Compound & Symmetry & Theory & Energy of formation [eV/atom] \\
\hline
Ru$_6$TiHfC & F$\bar{4}$3m, #216 & MS-B86bl & -0.32 \\
Pb2SeTe & I41/amd & r²SCAN & -0.57 \\